{"compound": "bare Cu(111)", "system": "benzoic acid adsorbed, 0.88 nm² cell", "method": "rev-vdW-DF2//r2SCAN+rVV10", "remark": "this method missed its lab check on desorption", "molecular adsorption energy (negative if bound) [eV]": -0.67}